- Zn+Hf co-substituted rocksalt Al<sub>0.75</sub>Sc<sub>0.25</sub>N (cation-site fractions: 2.08% Zn, 2.08% Hf), zero external stress, random alloy modelled by one Al<sub>34</sub>Sc<sub>12</sub>HfZnN<sub>48</sub> SQS: r²SCAN+rVV10 CN_eff(Hf) 5.9, mean bond length of hafnium atoms 2.130 Å, CN_eff(N) 5.8, mean bond length of nitrogen atoms 2.084 Å